Computed values

| formula | theory | remark | result |
|---|---|---|---|
| ZrGe(001)/Cs(110) interface | r²SCAN+rVV10 | - | work of separation 0.78 J m-2; smallest cross-interface atomic separation 3.50 Å; Φ(ZrGe) − Φ(Cs) 1.68 eV |
| MgGeN2(010)/MgAl2O4(111) interface | r²SCAN+rVV10 | - | work of separation 2.31 J m-2; smallest cross-interface atomic separation 1.83 Å; interfacial dipole energy 2.67 eV |
| Ni3P(110)/Tc(10-11) interface | r²SCAN+rVV10 | - | work of separation 3.98 J m-2; smallest cross-interface atomic separation 2.32 Å; Φ(Ni3P) − Φ(Tc) 0.00 eV |
| AlAs(110)/BaGeF6(11-20) interface | r²SCAN+rVV10 | - | work of separation 0.21 J m-2; smallest cross-interface atomic separation 1.89 Å; interfacial dipole energy 1.15 eV |
| GaAs(110)/AlGaAs2(100) [zincblende (110)] interface, lattice match 3 | r²SCAN+rVV10 | - | work of separation 1.02 J m-2; min. cross-interface atomic distance 2.45 Å; dipole at the interface 0.06 eV |
| LaP(100)/cubic CdSe(100) interface | r²SCAN+rVV10 | - | work of separation 0.97 J m-2; smallest cross-interface atomic separation 2.58 Å; interfacial dipole energy -0.89 eV |
| NiSb(10-11)/Mo2N(001) interface | r²SCAN+rVV10 | - | work of separation 2.74 J m-2; smallest cross-interface atomic separation 1.96 Å; Φ(NiSb) − Φ(Mo2N) 0.70 eV |
| Pt(100)/Ta3N5(023) interface | r²SCAN+rVV10 | this method failed a lab check: work of separation | work of separation 2.49 J m-2 |
| BaNb2O6(010)/Sc2S3(001) interface | r²SCAN+rVV10 | - | work of separation 0.96 J m-2; smallest cross-interface atomic separation 2.02 Å; interfacial dipole energy -1.02 eV |
| LaGaO3(100)/BaO2(001) interface | r²SCAN+rVV10 | - | work of separation 0.79 J m-2; smallest cross-interface atomic separation 2.44 Å; interfacial dipole energy 1.05 eV |
| Pt2B(0001)/PbS(100) interface | r²SCAN+rVV10 | this method failed a lab check: work of separation | work of separation 1.59 J m-2 |
| P63/mmc Lu(10-10) on Pnma GeS(100) | r²SCAN+rVV10 | this method failed a lab check: work of separation | work of separation 2.70 J m-2 |
| SiC2N4(100)/Ag2SiS3(001) interface | r²SCAN+rVV10 | - | work of separation 0.36 J m-2; smallest cross-interface atomic separation 2.23 Å; interfacial dipole energy 1.50 eV |
| Cmcm YGe3(010) on P4mm BaTiO3(100) | r²SCAN+rVV10 | this method failed a lab check: work of separation | work of separation 3.39 J m-2 |
| Cu6Sn5(110)/Al(100) interface | r²SCAN+rVV10 | - | work of separation 2.11 J m-2; smallest cross-interface atomic separation 2.46 Å; Φ(Cu6Sn5) − Φ(Al) 0.13 eV |
| CuAu(101) on MgO(110) (rock salt structure) | r²SCAN+rVV10 | this method failed a lab check: a work of adhesion's change between two substrates | work of separation 1.36 J m-2; work of adhesion (capped at twice the metal surface energy) 1.36 J m-2; contact angle θ 92 ° |
| Pt(001) on Al-ended LiAlO2(101) (γ-LiAlO2 structure) | r²SCAN+rVV10 | this method failed a lab check: a work of adhesion's change between two substrates | work of separation 1.46 J m-2; work of adhesion (capped at twice the metal surface energy) 1.46 J m-2; contact angle θ 115 ° |
| LiZn(100)/PbS(100) interface | r²SCAN+rVV10 | this method failed a lab check: work of separation | work of separation 0.98 J m-2 |
| NiGe(101)/ScSi(111) interface | r²SCAN+rVV10 | - | work of separation 2.84 J m-2; smallest cross-interface atomic separation 2.19 Å; Φ(NiGe) − Φ(ScSi) 0.56 eV |
| Nb6C5(110)/Ta3N5(001) interface | r²SCAN+rVV10 | this method failed a lab check: work of separation | work of separation 3.50 J m-2 |
| CdTe(110)/Er2O2Se(0001) interface | r²SCAN+rVV10 | - | work of separation 0.34 J m-2; smallest cross-interface atomic separation 2.36 Å; interfacial dipole energy 0.39 eV |
| AgCoO2(10-10)/AgAlO2(10-10) interface | r²SCAN+rVV10 | - | work of separation 2.85 J m-2; smallest cross-interface atomic separation 1.90 Å; interfacial dipole energy 0.05 eV |
| Al(111)/Cr2AlC(0001) interface | r²SCAN+rVV10 | - | work of separation 5.05 J m-2; smallest cross-interface atomic separation 2.62 Å; Φ(Al) − Φ(Cr2AlC) -0.62 eV |
| La4Ti3O12(01-12)/MgF2(101) interface | r²SCAN+rVV10 | - | work of separation 1.39 J m-2; smallest cross-interface atomic separation 1.97 Å; interfacial dipole energy -3.01 eV |
| ZrAl3(001)/KN3(112) interface | r²SCAN+rVV10 | this method failed a lab check: work of separation | work of separation 0.69 J m-2 |
| SrS2(112)/WSe2(0001) interface | r²SCAN+rVV10 | - | work of separation 0.41 J m-2; smallest cross-interface atomic separation 2.97 Å; interfacial dipole energy -0.13 eV |
| Ta2O5(100)/AlAs(110) interface | r²SCAN+rVV10 | - | work of separation 0.94 J m-2; smallest cross-interface atomic separation 1.73 Å; interfacial dipole energy -0.55 eV |
| Fm-3m ScSb(100) on I-42d CuBSe2(101) | r²SCAN+rVV10 | this method failed a lab check: work of separation | work of separation 0.84 J m-2 |
| InSe(0001) [P-6m2]/RbBr(100) interface | r²SCAN+rVV10 | - | work of separation 0.20 J m-2; smallest cross-interface atomic separation 3.72 Å; interfacial dipole energy 0.23 eV |
| I4/mcm Mo5Si3(100) on P-6m2 TaN(11-20) | r²SCAN+rVV10 | - | work of separation 4.09 J m-2; smallest cross-interface atomic separation 2.07 Å; Φ(Mo5Si3) − Φ(TaN) -0.34 eV |
| Fm-3m La(111) on Pnma IrSi(010) | r²SCAN+rVV10 | - | work of separation 3.84 J m-2; smallest cross-interface atomic separation 2.71 Å; Φ(La) − Φ(IrSi) -1.65 eV |
| ScNiSb(110)/GeSe(001) interface | r²SCAN+rVV10 | - | work of separation 1.27 J m-2; smallest cross-interface atomic separation 2.37 Å; interfacial dipole energy -0.73 eV |